First-principles data

hexagonal MoSSe (space group P-6m2, hexagonal), neutral vacant S site, periodic cell with 24 atoms by rev-vdW-DF2 → mean outward shift of the defect site's first shell of neighbours -0.018 Å, largest shift of a host atom 0.049 Å